Calculations on orthorhombic dysprosium rhenium boride DyReB$_4$ in Pbam, orthorhombic with DFT-r2SCAN yield a mean interband ε2 from 800 to 2500 nm of 21.
With DFT-r2SCAN, we obtain for monoclinic intermetallic AgAu$_3$Al$_2$ in C2/m, monoclinic a mean interband ε2 from 800 to 2500 nm of 53.
With DFT-r2SCAN, we obtain for hexagonal ordered ScTe$_{0.5}$S$_{0.5}$ in P6$_3$/mmc, hexagonal a mean interband ε2 from 800 to 2500 nm of 29.
Calculations on tetragonal palladium gallium arsenide Pd$_5$GaAs in P4/mmm, tetragonal with DFT-r2SCAN yield a mean interband ε2 from 800 to 2500 nm of 44.
Calculations on La2Pd3ZnP4 in P-4m2 with DFT-r2SCAN yield a mean interband ε2 from 800 to 2500 nm of 28.
With DFT-r2SCAN, we obtain for Nb4ZnGaC2 in P-6m2 a mean interband ε2 from 800 to 2500 nm of 34.
With DFT-r2SCAN, we obtain for Ti2IrIn in P4/mmm a mean interband ε2 from 800 to 2500 nm of 24.
Calculations on tetragonal intermetallic Ta$_2$Ru$_3$Ga in P4/mmm, tetragonal with DFT-r2SCAN yield a mean interband ε2 from 800 to 2500 nm of 21.
Calculations on PaSnN in P4/nmm with DFT-r2SCAN yield a mean interband ε2 from 800 to 2500 nm of 23.
With DFT-r2SCAN, we obtain for tetragonal intermetallic ScHfIn in I4mm, tetragonal a mean interband ε2 from 800 to 2500 nm of 26.
Calculations on orthorhombic scandium tin germanide Sc$_5$Sn$_2$Ge$_2$ in Cmce, orthorhombic with DFT-r2SCAN yield a mean interband ε2 from 800 to 2500 nm of 28.
With DFT-r2SCAN, we obtain for rhombohedral intermetallic Mg$_3$Sn$_2$ in R$\bar{3}$c, rhombohedral a mean interband ε2 from 800 to 2500 nm of 13.
Calculations on LaMgIn3 in I-4m2 with DFT-r2SCAN yield a mean interband ε2 from 800 to 2500 nm of 32.
Calculations on HfTiRh2 in Cmcm with DFT-r2SCAN yield a mean interband ε2 from 800 to 2500 nm of 38.
With DFT-r2SCAN, we obtain for orthorhombic mercury palladium rhodium oxide HgPdRh$_2$O$_6$ in Cmmm, orthorhombic a mean interband ε2 from 800 to 2500 nm of 9.0.
With DFT-r2SCAN, we obtain for tetragonal intermetallic Ca$_3$MgAg$_4$ in P4/mmm, tetragonal a mean interband ε2 from 800 to 2500 nm of 28.
Calculations on hexagonal Ti$_4$C$_2$PS in P$\bar{6}$m2, hexagonal with DFT-r2SCAN yield a mean interband ε2 from 800 to 2500 nm of 26.
Calculations on orthorhombic lanthanum gold silicide LaAu$_2$Si in Cmcm, orthorhombic with DFT-r2SCAN yield a mean interband ε2 from 800 to 2500 nm of 26.
With DFT-r2SCAN, we obtain for tetragonal intermetallic Sc$_3$Pd$_{12}$In in P4/mmm, tetragonal a mean interband ε2 from 800 to 2500 nm of 21.
With DFT-r2SCAN, we obtain for orthorhombic intermetallic CaCuSn$_2$ in Cmcm, orthorhombic a mean interband ε2 from 800 to 2500 nm of 18.
With DFT-r2SCAN, we obtain for tetragonal intermetallic ZrCoGa$_5$ in P4/mmm, tetragonal a mean interband ε2 from 800 to 2500 nm of 24.
With r2SCAN+rVV10, we obtain for Ba4RhCuZn2 in P-6m2 a mean interband ε2 from 800 to 2500 nm of 29.
With DFT-r2SCAN, we obtain for tetragonal intermetallic Zr$_4$Ag$_3$Au in P4mm, tetragonal a mean interband ε2 from 800 to 2500 nm of 19.
With DFT-r2SCAN, we obtain for hexagonal HfZrCTe in P6$_3$mc, hexagonal a mean interband ε2 from 800 to 2500 nm of 30.